Simulation summary

Task: estimate the r2SCAN ΔSCF on r2SCAN+rVV10 geometries result for a surface As atom (bonded to 3 Ga, and to Ti of the adsorbate; 0.4 Å below the adsorbate-free surface's top heavy atom) beside intact adsorbed TiCl4 on bare GaAs(110) (coverage 0.74 per nm²) (remark: its lab check passed, but had no case like this; its calibration, in a metal, may not carry over).
Answer: As 3d5/2 binding energy (referenced to the vacuum level of the adsorbate-free surface, calibrated to one measured line) 45.85 eV

Q: What does r2SCAN ΔSCF on r2SCAN+rVV10 geometries give for a surface As atom (bonded to 2 Ga and In, and to Si of the adsorbate; 0.5 Å below the adsorbate-free surface's top heavy atom) beside reacted SiH2Cl2 (split into ClH2Si (on As) and Cl (on Ga)) on bare In₀.₅Ga₀.₅As(110) surface (areal coverage of 0.69 per square nanometer) (remark: its lab check passed, but had no case like this; the alloy is an ordered stand-in; its calibration, in a metal, may not carry over; other products may be lower)?
A: The As 3d5/2 binding energy (referenced to the vacuum level of the adsorbate-free surface, calibrated to one measured line) is 46.01 eV.